| Formula | Space group | System | Functional | Remark | Result |
|---|---|---|---|---|---|
| β-Si₃N₄(0001) slab terminated by 6.0 NH₂ and 6.0 NH per square nanometer of surface | - | N atom (in C9H24N3Zr; bonded to 2 C and Zr; one of 3 alike) of the adsorbed product of the step N-H* + Zr(NEtMe)4 → N-Zr(NEtMe)3* + HNEtMe, coverage 0.67 × 10¹⁴ cm⁻² | HSE06 ΔSCF on r2SCAN+rVV10 geometries | not checked against measurements; the product may have lower forms | N 1s core-electron binding energy shift ΔCEBE relative to N with 2 C and Zr as bonded neighbours in Zr(NEtMe)4 vapour -1.44 eV |
| amorphous In-Ga-Zn-O (In:Ga:Zn = 2:1:3) | - | metal with a share of the trapped electrons at interstitial H (charge -1; with two electrons trapped on metals) | r2SCAN ΔSCF | not checked against measurements; a learned potential made the glass; without the cell's charged background, about 0.2 eV higher per unit of positive charge; some sites may ionize in a larger cell; some sites aren't minima in HSE06; most sites include a lasting rearrangement of the glass; most sites are probably less stable than at charge +1 | In 3d ⟨ΔEb⟩ over 29 In sites (zero at the mean In binding energy of the film without defects) -0.43 eV; lowest In 3d binding energy shift among 29 In sites with respect to the In average in the defect-free film -1.04 eV; ΔBE(In 3d) relative to the In mean in the defect-free film (max of 29 In sites) 0.17 eV; In 3d core-level shift (CLS) averaged over the 6 sites with 3 O as bonded neighbours and referenced to the mean In binding energy in the defect-free film -0.33 eV; In 3d core-level shift (CLS) averaged over the 15 sites with 4 O as bonded neighbours and referenced to the mean In binding energy in the defect-free film -0.32 eV; In 3d core-level shift (CLS) averaged over the 7 sites with 5 O as bonded neighbours and referenced to the mean In binding energy in the defect-free film -0.71 eV |
| reconstructed amorphous Al₂O₃ with F | - | recoil ejection of AlF2 from the surface, single trajectory, E_recoil = 22.45 eV, AlF₂ with its bridging ligands kicked collectively along the outward normal, 4 Al–O + 2 F–Al bonds to the surface, Al depth 2.99 Å below the top atom, cell area 1.11 nm², 0 K | r2SCAN molecular dynamics | a learned potential made the glass | restoring force on the AlF₂ group at t = 6.69 fs 6.16 eV/Å; restoring force on the AlF₂ group at t = 13.68 fs 6.47 eV/Å; restoring force on the AlF₂ group at t = 20.86 fs 5.09 eV/Å; restoring force on the AlF₂ group at t = 29.38 fs 3.66 eV/Å; restoring force on the AlF₂ group at t = 37.49 fs 3.02 eV/Å; restoring force on the AlF₂ group at t = 47.6 fs 3.07 eV/Å |
| layer of O adatoms on Ru(0001) | - | O coverage of 10.5 atoms/nm² | r2SCAN+rVV10 on rescaled rev-vdW-DF2 geometries | the same calculation in rev-vdW-DF2 missed its lab check on pure metals | ⟨E_ads⟩ per O, reference H₂O(g) − H₂(g), negative if exothermic -0.21 eV |
| gallium zinc oxide (amorphous, 5 Ga per 1 Zn) | - | O atom (bonded to 3 Ga; 3.36 Å from the defect) at interstitial H (charge -1; as a hydroxyl; nearest metals Ga at 2.4 Å, Ga at 2.6 Å, Zn at 2.7 Å, Ga at 3.0 Å and Ga at 3.2 Å) | r²SCAN | not checked against measurements; a learned potential made the glass; metals trap two of the electrons; includes a lasting rearrangement of the glass; without the cell's charged background, about 0.2 eV higher per unit of positive charge; with the core hole its sign may differ | O 1s BE shift (initial state only) vs. mean O BE of the defect-free film -0.30 eV; defect-induced initial-state shift in the O 1s binding energy of the same atom -0.42 eV |
| W | Pm-3n | interstitial Pd diffusion | r²SCAN | not checked against measurements | highest saddle-point energy along the Pd diffusion path relative to bulk Pd 8.02 eV |
| an N vacancy near the interface of HfO2 on GaN(0001) | - | 1.5 Å into the GaN from interface 1, the Ga face, (0001), of GaN against HfO2, at a site bonded to 4 Ga | TASK | one site in one model; the defect moves or rebonds away from this site; includes a wider rearrangement of the stack; not converged with the cell's size; the same calculation in HSE06 missed its lab check | Hubbard U of the defect level, U_eff, with q = +2 as the middle charge state -0.10 eV |
| N vacancy plus H close to the interface between Si₃N₄ and a polar face of GaN | - | 6.0 Å deep in GaN, interface 2, N-face (000-1) GaN/Si₃N₄ | HSE06 | one site in one model; one charge is only metastable; this method missed its lab check | thermodynamic charge transition level ε(0/-1) referenced to the GaN valence band maximum 3.70 eV |
| α-quartz SiO₂ | P3₂21 | Al–Ge defect pair (Al_{Si}–Ge_{Si}), total magnetic moment 1 μB for q = 0 and 0 μB for q = -1 | HISS | such values missed their lab check | lattice relaxation energy in charge state 0, starting from the relaxed structure of charge state -1 1.27 eV; HR factor, q = 0, starting at the q = -1 geometry 28; effective phonon frequency ħΩ for charge state 0 in the 0/-1 configuration coordinate diagram 38 meV; lattice relaxation energy in charge state -1, starting from the relaxed structure of charge state 0 1.68 eV; HR factor, q = -1, starting at the q = 0 geometry 31; effective phonon frequency ħΩ for charge state -1 in the 0/-1 configuration coordinate diagram 48 meV |
| SiClF adsorbed on a Si-terminated ZrSi₂(021) slab (axes c < a < b) | - | - | RPBE//rev-vdW-DF2 | the same calculation in rev-vdW-DF2 missed its lab check | E_f (vs. HF(g), SiH₄(g), HCl(g), H₂(g)) -2.21 eV |
| gallium zinc oxide (amorphous, 1 Ga per 1 Zn) | - | O atom (bonded to 3 Ga and 1 Zn; to 2 Ga and 1 Zn without the defect; 3.28 Å from the defect) at an O vacancy (charge 0; the missing O was bonded to 2 Ga and 1 Zn; nearest metals Ga at 1.5 Å, Ga at 1.7 Å, Ga at 3.5 Å, Ga at 3.6 Å and Zn at 3.6 Å) | HSE06 on r2SCAN geometries | such values missed their lab check; a learned potential made the glass; includes a lasting rearrangement of the glass | oxygen-17 quadrupolar coupling C_Q -1.47 MHz |
| (-111) surface of monoclinic ZrO₂, hydroxylated with 4.5 bridging OH per nm² | - | reaction O-Ti(OiPr)3* + H2O → O-Ti(OH)(OiPr)2* + iPrOH (co-reactant's ligand exchange; following O-H* + Ti(OiPr)4 → O-Ti(OiPr)3* + iPrOH; the grafted Ti is bonded to two O of the surface), periodic cell with a 1.33 nm² cross section | r2SCAN+rVV10 | - | ZPE contribution to Ea (from the adsorbed state) -0.06 eV; zero-point energy correction to the transition-state energy relative to the separated reactants 0.02 eV; ZPE(adsorbed pre-reaction complex) − ZPE(separated reactants) 0.08 eV; zero-point energy correction to the reaction energy (separated reactants to separated products) 0.03 eV |
| gas-phase dissociative electron attachment e⁻ + CoF(iPr-amd) → CoF + iPr-amd⁻ | - | iPr-amd: N,N'-diisopropylacetamidinato | B2GP-PLYP-D3(BJ)//ωB97X-D3(BJ) | not checked against measurements; a ground state's spin is unsure | thermochemical threshold Eth(0 K) 2.42 eV |
| reaction TaH3Cp2* → TaH3(Cp)* + (Cp)* on N-terminated ε-TaN(10-11) | - | - | RPBE//rev-vdW-DF2 | this method puts whole depositions too far uphill; an adsorbate's ring lies on the surface, and has nearly left its metal | reaction energy E_rxn, non-interacting separate adsorbates -1.85 eV |
| ZnGaInO₄ | - | struck O lattice atom, Ga/Zn-ordered layered cell with b shortest and c longest, coordinated by 2 Ga and 2 Zn, 182-atom cell, 0 K, kick direction [0.54 1 0.46], 52° off the closest bond direction, missing the In atom 4.6 Å downrange by 1.1 Å, one MD trajectory at 14.3 eV recoil energy | PBEsol on r2SCAN geometries | not checked against measurements; may be off, as a trajectory didn't conserve energy well; may depend on the k-points and the cell's size | trajectory's peak potential energy above that of the defect-free crystal 9.80 eV |
| surface dissociation step CO(ad) → C(ad) + O(ad) on RuAl(110), Al/Ru termination | - | - | harmonic transition-state theory on RPBE//rev-vdW-DF2 | - | log10 kf(200 °C) in s⁻¹ -10.2; log10 kf(300 °C) in s⁻¹ -6.3; log10 kf(400 °C) in s⁻¹ -3.6; log10 of the backward rate constant in site⁻¹ s⁻¹ at 300 °C and unit coverages -1.7; log10 of the reaction probability per gas-surface collision at 300 °C -5.8 |
| wurtzite GaN | P6₃mc | Pb dopant on a Ga site (Pb_{Ga}), charge +1, atom: N with 3 Ga at 1.96 Å and 1 Pb at 2.14 Å, 2.1 Å from the defect | r2SCAN ΔSCF | such values missed their lab check | binding-energy shift of the N 1s photoemission peak from its position in the defect-free material 0.61 eV; initial-state contribution to the N 1s core-level shift relative to the perfect crystal 0.89 eV; screening contribution to the N 1s binding-energy shift with respect to the pristine crystal -0.28 eV |
| gaseous Rh(N(CH3)2)F5 | - | - | ωB97M-V//ωB97X-D3(BJ) | spin-contaminated | energy of the quartet relative to the doublet 20.3 kJ/mol |
| indium gallium oxide (amorphous, 1 In per 2 Ga) | - | O atom (of a hydroxyl; neighbours Ga at 1.87 Å (which has 4 O), Ga at 1.96 Å (6 O); H at 0.976 Å; 0.98 Å from the defect) at interstitial H (charge +1; as a hydroxyl; nearest metals Ga at 2.4 Å, Ga at 2.5 Å, In at 3.0 Å, Ga at 3.2 Å and Ga at 3.3 Å), smeared by 1 eV, energy axis anchored to the peak position measured for ZnO | r2SCAN with a full core hole | not checked against measurements; a learned potential made the glass; includes a lasting rearrangement of the glass | O K-edge XANES peak cross-section (only peak) 1.78 Mb |
| cubic In₂O₃ | - | Zn–F defect pair (Zn_{In}–Fᵢ), charge -1, spin 1/2, on the In site with 6 O at a mean 2.18 Å, about C1 symmetry, nucleus: F with 2 In at 2.13 to 2.15 Å and 1 O at 2.34 Å, part of the defect, 2.34 Å from the atom with the most spin | PBEsol on HSE06 geometries | - | local spin population from Voronoi analysis 0.071 electrons |
| amorphous In-Ga oxide (In:Ga = 2:1) | - | O atom (bonded to 1 In and 2 Ga; 2.76 Å from the defect) at an O vacancy holding one H (charge -1; as H on metal; the missing O was bonded to 1 In and 2 Ga; nearest metals In at 1.7 Å, Ga at 1.9 Å, Ga at 2.4 Å, In at 3.2 Å and Ga at 3.4 Å) | r²SCAN | not checked against measurements; a learned potential made the glass; it may ionize in a larger cell; metals trap two of the electrons, and in HSE06 such forms are almost never as stable as charge +1; without the cell's charged background, about 0.2 eV higher per unit of positive charge; with the core hole its sign may differ | O 1s BE shift (initial state only) vs. mean O BE of the defect-free film -0.17 eV; defect-induced initial-state shift in the O 1s binding energy of the same atom 0.34 eV |
| the gas-phase ligand exchange RhHF5 + SiH4 → RhH2F4 + SiH3F | - | - | ωB97X-D3(BJ) | a species has a lower, rearranged form; a species is a high-lying quartet, not what would really form | interatomic distance R(Rh-H) of the newly created bond in the first product 1.51 Å; Mayer bond order (MBO) of the newly formed Rh–H bond in the first product 0.87; Rh Hirshfeld charge (first product) 0.77 e |
| Hf(NH)Br₃ adsorbed on the Hf/N termination of HfN(100) | - | - | optB88-vdW//rev-vdW-DF2 | the same calculation in rev-vdW-DF2 missed its lab check | formation energy w.r.t. Hf(s) + HBr(g) + NH₃(g) + H₂(g) -9.65 eV |
| the reaction Ti(CH3CH(CH3)O)4* → Ti(CH3CH(CH3)O)3(CH3C(CH3)O)* + H* on Si-terminated C54-TiSi2(111) precovered with 4.4 I per nm² | - | 1.82 nm² cell | r2SCAN+rVV10//rev-vdW-DF2 | the same calculation in rev-vdW-DF2 missed its lab check on clean surfaces' barriers | activation energy from the adsorbed reactant 1.51 eV; energy of the activated complex relative to the reactant in the gas phase 0.68 eV |
| amorphous ZrSiO₄ network | - | reaction Si-O + H2 → Si-H + H-O of one molecule with one Si-O bond, for one representative 1.64 Å Si–O bond, attacked Si coordinated by 4 O, leaving O by 2 Si, Si–O–Si angle 120° | PBE0-D3(BJ) on r2SCAN+rVV10 geometries | the same calculation in r2SCAN+rVV10 missed its lab check on reaction energies; a learned potential made the glass; other bonds change too; the search is unsure in glasses with a metal | ΔE_rxn (vs. free molecule + empty glass, negative = favourable) 1.50 eV |
| hydroxyl-covered anatase TiO₂(001) with a terminal OH density of 4.7 × 10¹⁴ cm⁻² | - | N atom (bonded to 3 C, and to Ti of the surface) of intact adsorbed NEt3, coverage 0.78 × 10¹⁴ cm⁻² | HSE06 ΔSCF on r2SCAN+rVV10 geometries | the real surface's full reconstruction is left out; at best metastable, as a reacted form is lower | BE(N 1s) relative to E_vac of the surface prior to adsorption (single-line experimental calibration) 404.69 eV |
| P42/nmc tetragonal Hf₀.₅Zr₀.₅O₂, Be on 3.12% of cation sites, compensating O vacancies on 1.56% of O sites | - | epitaxially strained to the (001) plane of the polar phase at 0% biaxial strain, in its own lowest-energy orientation, single Zr₁₆Hf₁₅BeO₆₃ SQS | r²SCAN | the same calculation in r2SCAN+rVV10 missed its lab check; the tetragonal cell is distorted, and is tetragonal only on average | energy difference from the polar Pca2_1 film, E − E_film(Pca2_1) 22.2 meV per formula unit |
| gas-phase protolysis Rh(C2H4)2Cp + CH₃SH → Rh(C₂H₄)₂(CH₃S) + CpH | - | - | transition-state theory with Eckart tunneling on r2SCAN-D4//ωB97X-D3(BJ) | the same calculation in ωB97M-V missed its lab check on rates; part of the path wasn't followed, so the barrier may be higher | log10 rate constant (cm3 molecule-1 s-1, 100 °C, high-P limit) -25.9; log10 rate constant (cm3 molecule-1 s-1, 200 °C, high-P limit) -23.5; log10 rate constant (cm3 molecule-1 s-1, 300 °C, high-P limit) -21.9; log10 rate constant (cm3 molecule-1 s-1, 400 °C, high-P limit) -20.8 |
| GaAl7N8 | Cm | Li on Ga's site, an ordered alloy | r²SCAN | this charge state isn't settled | shortest Li–N bond length, q = +4 1.85 Å; off-centre displacement of the Li atom at charge +4 1.13 Å |
| In on W's site in amorphous Ni55W45 | - | mean over sites | PBEsol on r2SCAN geometries | the same calculation in r2SCAN missed its lab check; a learned potential made the glass; some hops end in hardly any well; only 1 site gave a value; sites were chosen for an easy hop of the host's atom | ΔQ relative to W self-diffusion (ΔEm − Eb, vacancy mechanism, Eb > 0 for attraction) -1.34 eV |
| monoclinic Ga₂O₃ | - | Fe–H defect pair (Fe_{Ga}–Hᵢ), charge 0, spin 2, on the Ga site with 6 O at a mean 2.00 Å, about C1 symmetry, nucleus: O with 3 Ga at 1.84 to 2.03 Å and 1 Fe at 2.17 Å, 2.17 Å from the atom with the most spin | HSE06 | the sign means little, as η is near 1 | ¹⁷O CQ 3.24 MHz; electric field gradient asymmetry parameter 0.94 |
| Mo3Si | Pm-3n | Cr3Si-type structure, in shear on (001) along [010], other stresses relaxed | PBEsol | - | shear stress based on instantaneous area at a shear strain γ of 1.4% 1.63 GPa; shear stress based on instantaneous area at a shear strain γ of 3.5% 4.07 GPa; shear stress based on instantaneous area at a shear strain γ of 7% 8.13 GPa; shear stress based on instantaneous area at a shear strain γ of 10.5% 12.0 GPa; shear stress based on instantaneous area at a shear strain γ of 14% 15.5 GPa; shear stress based on instantaneous area at a shear strain γ of 17.5% 18.3 GPa |